Simulation summary

HCl on clean GaSb(110) (coverage 0.63 per nm², intact) was studied in r2SCAN+rVV10, where its shortest Cl(adsorbate)-Ga(surface) bond length equals 2.75 angstrom and its largest-magnitude change in Cl-H bond length on adsorption (signed) equals 0.065 angstrom.